HSE predicts that threefold vacancy beside La in HfO2 at Δμ(O) = −4.5 eV (remark: Fermi level 2 eV below the conduction edge) has a formation energy of 2.75 eV.